DFT results

Task: estimate the band alignment (HSE06, as a correction to r²SCAN) result for the (100) surface of GeSi2O6 (space group Pnma) (against: GaAs).
Answer: E_CBM − E_CBM(GaAs) at the HSE06 level 0.09 eV, HSE06 valence band offset (hole barrier) from GaAs 4.48 eV and minimum band offset relative to GaAs (HSE06) 0.09 eV

Q: What does band alignment (HSE06, as a correction to r²SCAN) give for the (10-10) surface of Ge4 O9 Sr1 (space group P321, trigonal) (remark: a learned potential puts a cut that couldn't be used 0.25 J/m² lower)?
A: The E_CBM − E_CBM(GaAs) at the HSE06 level is -0.01 eV, the HSE06 valence band offset (hole barrier) from GaAs is 3.88 eV and the limiting energy barrier from GaAs at the lowest-energy facet with the HSE06 hybrid functional is -0.01 eV.

Q: What does band alignment (HSE06, as a correction to r²SCAN) give for the (110) surface of Hf1 O5 Sc2 (space group Cmcm, orthorhombic) (against: GaAs)?
A: The E_CBM − E_CBM(GaAs) at the HSE06 level is 3.21 eV, the HSE06 valence band offset (hole barrier) from GaAs is 2.02 eV and the limiting energy barrier from GaAs at the lowest-energy facet with the HSE06 hybrid functional is 2.02 eV.

Task: estimate the band alignment (HSE06, as a correction to r²SCAN) result for the (112) surface of yttrium orthoscandate (YScO3) (space group Pnma, orthorhombic) (against: GaAs).
Answer: E_CBM − E_CBM(GaAs) at the HSE06 level 2.86 eV, HSE06 valence band offset (hole barrier) from GaAs 2.11 eV and limiting energy barrier from GaAs at the lowest-energy facet with the HSE06 hybrid functional 2.11 eV

Q: What does band alignment (HSE06, as a correction to r²SCAN+U) give for the (010) surface of NiWO4 (space group P2/c)?
A: The E_CBM − E_CBM(GaAs) at the HSE06 level is 0.33 eV, the HSE06 valence band offset (hole barrier) from GaAs is 2.30 eV and the limiting energy barrier from GaAs at the lowest-energy facet with the HSE06 hybrid functional is 0.33 eV.

Q: What does band alignment (HSE06, as a correction to r²SCAN) give for the (11-2) surface of Gd2 Mg1 O6 Zr1 (space group P21/c, monoclinic) (against: GaAs)?
A: The E_CBM − E_CBM(GaAs) at the HSE06 level is 2.44 eV, the HSE06 valence band offset (hole barrier) from GaAs is 2.35 eV and the limiting energy barrier from GaAs at the lowest-energy facet with the HSE06 hybrid functional is 2.35 eV.

Task: estimate the band alignment (HSE06, as a correction to r²SCAN) result for the (001) surface of Ca2 Hf1 O6 Zr1 (space group P21/c, monoclinic) (against: GaAs) (remark: from the mean of two faces 1.4 eV apart; about 1.2 eV less on a face of like energy).
Answer: E_CBM − E_CBM(GaAs) at the HSE06 level 3.48 eV

Q: What does band alignment (HSE06, as a correction to r²SCAN+U) give for the (001) surface of Ca1 Ni1 O6 Ta1 Y1 (space group P21, monoclinic) (against: GaAs) (remark: from the mean of two faces 1.5 eV apart; about 1.6 eV less on a face of like energy)?
A: The E_CBM − E_CBM(GaAs) at the HSE06 level is 3.03 eV.

Q: What does band alignment (HSE06, as a correction to r²SCAN+U) give for the (010) surface of CaLaNiTaO6 (space group Pc) (against: GaAs) (remark: about 0.4 eV less on a face of like energy)?
A: The E_CBM − E_CBM(GaAs) at the HSE06 level is 2.04 eV.

Task: estimate the band alignment (HSE06, as a correction to r²SCAN) result for the (201) surface of Hf1 O6 Sm1 Ta1 (space group P212121, orthorhombic) (against: GaAs) (remark: about 0.9 eV less on a face of like energy; 4f levels left out).
Answer: E_CBM − E_CBM(GaAs) at the HSE06 level 2.45 eV